- Ta2O5 (space group Pmmn), (010) surface plane, 19.5 Å film: DFT-PBEsol surface energy 0.74 J m⁻²
- BaCu2As2 (space group I4/mmm), (101) surface plane, 7.9 Å film: PET-MAD-S 1.6 (machine-learned potential) surface energy 0.68 J m⁻²
- TiVO4 (space group Pmn21), (010) surface plane, 7.4 Å film: DFT-PBE surface energy 0.42 J m⁻²
- TaNbCN (space group Imm2), (100) surface plane, 7.5 Å film: PET-MAD-S 1.6 (machine-learned potential) surface energy 3.23 J m⁻²
- Ti2GeSi3 (space group C2), (100) surface, 6.3 Å film: DFT (r2SCAN) (remark: doubtful: it includes the strain energy of another functional's geometry) surface energy 1.84 J m⁻²
- ordered Ge0.5Si0.5O2 (space group Cmmm), (010) surface plane, 9.2 Å film: PBE+D3(BJ) (remark: doubtful: it includes the strain energy of another functional's geometry) surface energy 1.44 J m⁻²
- TaNi3 (space group Pmmn), (001) surface plane, 4.5 Å film: DFT-PBEsol surface energy 2.91 J m⁻²
- NaNbO3 (space group R3c), (11-20) surface, 11.0 Å film: PET-MAD-S 1.6 (machine-learned potential) surface energy 0.99 J m⁻²
- B2 PdCu (space group Pm-3m), (110) surface plane, 6.3 Å film: DFT (LDA) (remark: doubtful: it includes the strain energy of another functional's geometry) surface energy 1.95 J m⁻²
- K2Au3 (space group Immm), (100) surface plane, 7.3 Å film: PET-MAD-S 1.6 (machine-learned potential) surface energy 0.43 J m⁻²
- NiCu2 (space group I4/mmm), (001) surface plane, 10.6 Å film: PW91 surface energy 1.85 J m⁻²
- WIrO4 (space group Cmmm), (100) surface plane, 13.2 Å film: MACE-MPA-0 (machine-learned potential) surface energy 1.09 J m⁻²